Simulation summary

Within SOGGA, TiNi5 (Cmmm) is found to have a mean atomic volume of 10.9 Å^3/atom.

Within hybrid DFT (HSE06), K2CdGeS4 (No. 121) is found to have a mean atomic volume of 25.2 Å^3/atom.

Within DFT-PBEsol, BaCa3W2O6F8 (P1) is found to have a mean atomic volume of 14.2 Å^3/atom.

Ti2In (No. 63) was studied in DFT-PBEsol, where its mean atomic volume equals 17.9 Å^3/atom.

Hf6AlAs2 (No. 189) was studied in DFT-PBEsol, where its mean atomic volume equals 19.0 Å^3/atom.

InNiSb (No. 216) was studied in SevenNet-l3i5 (machine-learned potential), where its mean atomic volume equals 20.7 Å^3/atom.

Within r2SCAN+rVV10, NbRu3Ni2Al4 (No. 38) is found to have a mean atomic volume of 13.2 Å^3/atom.

ZrSc7Si (No. 42) was studied in DFT (r2SCAN), where its mean atomic volume equals 22.6 Å^3/atom.